A nanosheet of O2Sn was studied in HSE06, where its theoretical band gap equals 4.41 eV.